- Cs3Pa2Se5F2 (space group I4/mmm, no. 139): r²SCAN+rVV10 electrons per atom (filled shells, Se 4p) 4.6, band centre from the Fermi level (filled shells, Se 4p) -2.69 eV, electrons per atom (filled shells, F 2p) 5.5, band centre from the Fermi level (filled shells, F 2p) -6.70 eV
- ErSCl (space group Pmmn): r²SCAN+rVV10 shifted to the HSE06 gap (remark: 4f levels left out) onset of direct absorption at 1 per μm 4.48 eV, computed onset above band gap 0.61 eV, onset of direct absorption at 10 per μm 4.55 eV, direct absorption at 589 nm 0.00 per μm, efficiency of an ideal solar cell 0.5 μm thick by direct absorption 0.0 %
- Fe2Co5Ir (space group I4/mmm): r²SCAN resistivity times mean free path along worst axis 14.4 ×10⁻¹⁶ Ω m², spin polarisation of current 46 %
- Pr2Cu2Cd (space group C2/m, no. 12): r²SCAN mean Bader charge (Pr) 1.32 e, mean Bader charge (Cu) -0.86 e, mean Bader charge (Cd) -0.92 e
- Ba6Sb3O2 (space group I4/mmm, no. 139): r²SCAN+rVV10 bulk modulus 37 GPa
- Pd8InSn2 (space group C2/m): r²SCAN interband ε2 (3 eV) 9.8, interband ε2 (5 eV) 6.1
- LaYO2I2 (space group P4mm): r²SCAN+rVV10 electron mass (in the ab plane) 0.94 m_e, electron mass (along c) 1.8 m_e
- Rb3Sr2PaO6 (space group C2/m, no. 12): r²SCAN mean Bader basin volume (Rb) 24.9 Å³, mean Bader basin volume (Sr) 17.4 Å³, mean Bader basin volume (Pa) 16.1 Å³, mean Bader basin volume (O) 17.0 Å³
- MgPd14Ga (space group P4/mmm, no. 123): r²SCAN energy of formation -0.25 eV per atom
- Y2MnRu3 (space group P6_3/mmc, no. 194): r²SCAN permittivity at 633 nm (ε1) -1.3, permittivity at 633 nm (ε2) 25
- CaCo4In6 (space group I-42m, no. 121): r²SCAN electrons per atom (filled shells, Co 3d) 7.8, band centre from the Fermi level (filled shells, Co 3d) -2.32 eV, electrons per atom (filled shells, In 5s) 1.3, band centre from the Fermi level (filled shells, In 5s) -5.46 eV, electrons per atom (filled shells, In 5p) 2.2, band centre from the Fermi level (filled shells, In 5p) -3.01 eV
- NaCmCl4 (space group P-1): r²SCAN+rVV10 electron density of states mass 26 m_e, effective density of conduction states at 300 K 3.3e+21 per cm³, distance to the next conduction band of its spin 0.04 eV, hole mass 4.4 m_e, hole density of states mass 5.4 m_e, effective density of valence states at 300 K 3.1e+20 per cm³
- LaCu2As2O4Te2 (space group C2/m): r²SCAN field gradient Vzz (O) 8.15 ×10²¹ V/m², field gradient's asymmetry (O) 0.57, quadrupole coupling size (O) 5.04 MHz, highest NQR line (O) 1.43 MHz, field gradient Vzz (Te) -6.03 ×10²¹ V/m², field gradient's asymmetry (Te) 0.89
- PuPd5Al2 (space group I4/mmm): r²SCAN computed band gap 0.00 eV
- C13H8Br3CuN2O (space group Pc, no. 7): r²SCAN+rVV10 gap slope with pressure -25.9 meV/GPa, computed gap slope with log volume 0.39 eV, computed least direct gap slope with log volume 0.39 eV, hydrostatic bulk modulus 15.1 GPa
- La2RuSe (space group P4mm, no. 99): r²SCAN+rVV10 nearest neighbours (La–Ru) 2.34 Å, nearest neighbours (La–Se) 2.99 Å
- La2NiPtN (space group P4/mmm, no. 123): r²SCAN resistivity times mean free path along worst axis 17.0 ×10⁻¹⁶ Ω m², spin polarisation of current 25 %
- BaAg2In4 (space group Cmmm, no. 65): r²SCAN electrons per atom (filled shells, In 5p) 2.0, band centre from the Fermi level (filled shells, In 5p) -3.18 eV
- Pd2NiAl (space group Fm-3m, no. 225): r²SCAN reflectance (450 nm) 54 %, reflectance (550 nm) 50 %, reflectance (633 nm) 45 %, reflectance (650 nm) 45 %
- AgTe2Se (space group R3m): r²SCAN+rVV10 permittivity at 633 nm (ε1) -34, permittivity at 633 nm (ε2) 24
- Ca2MgTeO6 (space group C2/m): r²SCAN quadrupole coupling size (Mg) 1.67 MHz, highest NQR line (Mg) 0.443 MHz, field gradient Vzz (Te) -0.97 ×10²¹ V/m², field gradient's asymmetry (Te) 0.94
- magnesium hafnate (space group Pnma, no. 62): r²SCAN elastic constant (C11) 355 GPa, elastic constant (C12) 102 GPa, elastic constant (C13) 116 GPa, elastic constant (C22) 327 GPa, elastic constant (C23) 101 GPa, elastic constant (C33) 306 GPa
- NiRh6Ir2 (space group P-1, no. 2): r²SCAN energy of formation 0.04 eV per atom
- Y3RhPt2Ga2Sn (space group Amm2, no. 38): r²SCAN colour CIELAB (L*) 75, colour CIELAB (a*) -2, colour CIELAB (b*) 0.00, colour CIELAB (C*) 2